Computed values

Task: estimate the r²SCAN result for tetragonal ordered Sr₀.₅Ca₀.₅Be₂Al₂N₄ (P4/m).
Answer: bulk modulus 178 GPa

Q: What does r²SCAN+rVV10 give for Lu3RhS6 (Fdd2)?
A: The bulk modulus is 61 GPa.

Q: What does r²SCAN give for ErPd3Ge2 (C2/m)?
A: The bulk modulus is 139 GPa.

Q: What does r²SCAN give for tetragonal Sc₂SnTe (P4/nmm)?
A: The bulk modulus is 62 GPa.

Task: estimate the r²SCAN+rVV10 result for cubic Cu₅Ga₃Te₆I₂ (I4̄3m).
Answer: bulk modulus 54 GPa

In the lab, GaP (F-43m) shows a bulk modulus of 89 GPa (cubic).
Task: estimate the r²SCAN result for zinc-blende GaP.
Answer: bulk modulus 88 GPa

Task: estimate the r²SCAN+rVV10 result for La2InAlO6 (Cmc21).
Answer: bulk modulus 105 GPa

Task: estimate the r²SCAN result for monoclinic Na₃NbO₄ (C2/m).
Answer: bulk modulus 75 GPa

Task: estimate the r²SCAN+rVV10 result for tetragonal CrNb₂SiO₁₀ (P4̄).
Answer: bulk modulus 63 GPa

Task: estimate the r²SCAN result for tetragonal ordered Hg₀.₆₂₅Cd₀.₁₂₅Zn₀.₂₅S (P4̄2m).
Answer: bulk modulus 63 GPa

Task: estimate the r²SCAN result for RbBa4O4 (I4/mmm).
Answer: bulk modulus 13 GPa

Q: What does r²SCAN give for AgCr2Se4 (R-3m)?
A: The bulk modulus is 51 GPa.

Task: estimate the r²SCAN result for orthorhombic Nb₁₆N₁₇ (Pmm2).
Answer: bulk modulus 311 GPa

Q: What does r²SCAN+U give for PbCu6MnW8O32 (P1)?
A: The bulk modulus is 116 GPa.

Q: What does LDA give for Sc2TaNb20S40 (P-1)?
A: The bulk modulus is 70 GPa.

Q: What does r²SCAN give for pyrite IrSe₂?
A: The bulk modulus is 147 GPa.